First-principles data

compound; symmetry; case; functional; remark; surface energy [J/m2]
(11-20)-oriented TiBi2AlO6 surface; #148; 5.5 Å film; DFT (r2SCAN); -; 0.5
vanadium(IV) oxide(R); -; (001) face, 6.8 Å film; WC; -; 1.5
(001)-oriented Cr3S4-type tricobalt tetraselenide surface; -; 16.1 Å film; DFT (PBE); -; 1.0
(001)-oriented Ni3Al4 surface; #12; 9.0 Å film; DFT (PBEsol); -; 1.6
WP2; Cmc21; (010) surface, 11.1 Å film; DFT (PBEsol); -; 1.7
(010)-oriented β-platinous iodide surface; -; 12.8 Å film; DFT (r2SCAN); doubtful: it includes the strain energy of another functional's geometry; 0.5
(0001)-oriented WSiGe surface; #153; 4.5 Å film; DFT (PBEsol); -; 2.0
InAlNSb; R3m; (11-20) surface, 7.7 Å film; DFT-LDA; -; 0.4